Computed values

Q: What does r2SCAN meta-GGA give for CaIr$_2$Be$_2$ [P4/nmm, No. 129]?
A: The volume is 14.7 Å³/atom.

Task: estimate the r2SCAN meta-GGA result for ScTi$_3$N$_5$ [Cm, No. 8].
Answer: volume 11.4 Å³/atom

Q: What does r2SCAN meta-GGA give for MnNiAs [Pnma, No. 62]?
A: The largest atomic moment is 3.92 μB, the magnetisation is 1.12 T, the size of the spin polarisation at Fermi level is 78 % and the lead of parallel spins over the best other order is 18 meV per magnetic atom.

Q: What does a learned potential, harmonic, on a structure that the potential relaxed and DFT didn't give for SiH3Cl [Cmc21]?
A: The lowest optical phonon at Γ (negative if imaginary) by a learned potential is 55 cm⁻¹, the highest phonon at Γ without the LO shift by a learned potential is 2317 cm⁻¹, the lowest phonon among the waves that double the cell (negative if imaginary) by a learned potential is 28 cm⁻¹, the most imaginary phonon (negative, or 0 if there is none) by a learned potential is 0 cm⁻¹, the top of the phonon spectrum by a learned potential is 2322 cm⁻¹ and the mean phonon frequency by a learned potential is 811 cm⁻¹.